First-principles data

r2SCAN+rVV10 run on Sr3V2O8 (space group R-3m) finished: modulus of rigidity = 42 GPa, Young's modulus = 110 GPa
r2SCAN+rVV10 run on In3Se2 (space group R-3m, rhombohedral) finished: theoretical density = 6.11 g/cm³, energy relative to competing phases = 134 meV/atom, energy of cohesion = 3.06 eV/atom, electronic DOS g(E_F) = 0.33 per eV per atom